Computed values

At the optB88-vdW//rev-vdW-DF2 level, BH2* on Mo(110) at an acac precoverage of 2.3 nm⁻² (1.75 nm² cell, acac: acetylacetonate) (remark: the same calculation in rev-vdW-DF2 missed its lab check on clean surfaces; the layer rearranges into a higher form than its reference, and a lower one may exist; the layer has a lower arrangement that the search missed; the clean surface's cell may differ in width) shows a shift in adsorption energy vs. the clean surface (positive if weaker) of 0.29 eV.
According to r2SCAN+rVV10//rev-vdW-DF2, NH2NH on the cymene-covered Ru(10-15) surface (0.6 cymene nm⁻²) (1.69 nm² cell, cymene: p-cymene) (remark: the same calculation in rev-vdW-DF2 missed its lab check on clean surfaces; the search may have missed a lower arrangement of the layer; the clean surface was searched harder than the layer; the clean surface's cell may differ in width) has a shift in adsorption energy vs. the clean surface (positive if weaker) of 0.33 eV.